Calculated properties

CuBSeS (Cc, #9), N_Se; r2SCAN with HSE06 band edges; (0/-1) thermodynamic transition level above the valence band edge: 0.07 eV; (0/-1) thermodynamic transition level below the conduction band edge: 2.31 eV
berndtite (tin(IV) sulfide) (P-3m1, #164), O_S; r2SCAN+rVV10 with HSE06 band edges; (+1/0) thermodynamic transition level above the valence band edge: 0.05 eV; (+1/0) thermodynamic transition level below the conduction band edge: 2.27 eV
IGZO (P2/m, #10), Sn_Ga–W_In center, atomically ordered alloy; DFT-r2SCAN (remark: Sn_Ga–W_In(+4) can rearrange into a lower defect; Sn_Ga–W_In(+4) may not be converged; Sn_Ga–W_In(+3) can rearrange into a lower defect); (+4/+3) thermodynamic transition level above the valence band edge: 1.01 eV
InSiO3 (P-31m), interstitial H; DFT-HSE06; (+1/-1) thermodynamic transition level above the valence band edge: 3.27 eV; (+1/-1) thermodynamic transition level below the conduction band edge: 1.09 eV
HfZrO4 (Pc), Ta on Hf's site next to Y on Zr's site, an ordered alloy; DFT-r2SCAN (remark: some electrons of Ta_Hf–Y_Zr(-3) may be the host's own; some electrons of Ta_Hf–Y_Zr(-4) may be the host's own); (-3/-4) thermodynamic transition level above the valence band edge: 4.49 eV
Cs3IO5 (Cmcm, #63), F_O, 8g site at (0.19, 0.75, 0.25); DFT-HSE06; (+1/0) thermodynamic transition level above the valence band edge: 1.75 eV; (+1/0) thermodynamic transition level below the conduction band edge: 2.22 eV; (0/-1) thermodynamic transition level above the valence band edge: 2.38 eV; (0/-1) thermodynamic transition level below the conduction band edge: 1.60 eV
Mg3(BO3)2 (Pnnm), Cl on O's site, site 8h at 0.2 0.7 0.36; DFT-HSE06; (+1/-1) thermodynamic transition level above the valence band edge: 5.05 eV; (+1/-1) thermodynamic transition level below the conduction band edge: 2.22 eV
ZnCd2Te2Se (Cmc2_1, #36), F_Se; r2SCAN+rVV10 with HSE06 band edges; (+1/-1) thermodynamic transition level above the valence band edge: 1.20 eV; (+1/-1) thermodynamic transition level below the conduction band edge: 0.55 eV
ZrCuKS3 (Cmcm, #63), Al_Zr; r2SCAN with HSE06 band edges; (0/-1) thermodynamic transition level above the valence band edge: 0.01 eV; (0/-1) thermodynamic transition level below the conduction band edge: 1.48 eV
CoP2 (P21/c), S on P's site, site 4e at 0.34 0.63 0.13; DFT-HSE06; (+1/0) thermodynamic transition level above the valence band edge: 0.75 eV; (+1/0) thermodynamic transition level below the conduction band edge: 0.02 eV
Bi2TeO6 (P2_1/c, #14), Te_i; DFT-HSE06 (remark: further charges may be stable); (+4/+2) thermodynamic transition level above the valence band edge: 2.18 eV; (+4/+2) thermodynamic transition level below the conduction band edge: 2.73 eV; (+2/+1) thermodynamic transition level above the valence band edge: 2.77 eV; (+2/+1) thermodynamic transition level below the conduction band edge: 2.14 eV; (+1/0) thermodynamic transition level above the valence band edge: 2.77 eV; (+1/0) thermodynamic transition level below the conduction band edge: 2.14 eV
andalusite (Al2SiO5), O_i; DFT-HSE06; (+2/+1) thermodynamic transition level above the valence band edge: 0.28 eV; (+2/+1) thermodynamic transition level below the conduction band edge: 6.54 eV; (+1/0) thermodynamic transition level above the valence band edge: 1.24 eV; (+1/0) thermodynamic transition level below the conduction band edge: 5.58 eV; (0/-1) thermodynamic transition level above the valence band edge: 2.39 eV; (0/-1) thermodynamic transition level below the conduction band edge: 4.44 eV
AlIn2Sb3 (I-4m2, #119), Sn_In; r2SCAN+rVV10 with HSE06 band edges; (+1/0) thermodynamic transition level above the valence band edge: 0.93 eV; (+1/0) thermodynamic transition level below the conduction band edge: 0.00 eV
BaZrN2 (P4/nmm), N vacancy, site 2c at 0.25 0.25 0.68; DFT-HSE06 (remark: further charges may be stable); (+2/+1) thermodynamic transition level above the valence band edge: 1.08 eV; (+2/+1) thermodynamic transition level below the conduction band edge: 0.99 eV; (+1/0) thermodynamic transition level above the valence band edge: 2.07 eV; (+1/0) thermodynamic transition level below the conduction band edge: 0.00 eV
TaLiO2 (P6_3/mmc, #194), Cl_O; DFT-HSE06 (remark: further charges may be stable); (+1/0) thermodynamic transition level above the valence band edge: 2.06 eV; (+1/0) thermodynamic transition level below the conduction band edge: 0.63 eV; (0/-1) thermodynamic transition level above the valence band edge: 2.23 eV; (0/-1) thermodynamic transition level below the conduction band edge: 0.47 eV
indium titanate (Pnma, #62), Sn_In, Wyckoff position 4c at (0.17, 0.25, 0.74); r2SCAN with HSE06 band edges; (+1/0) thermodynamic transition level above the valence band edge: 3.68 eV; (+1/0) thermodynamic transition level below the conduction band edge: 0.01 eV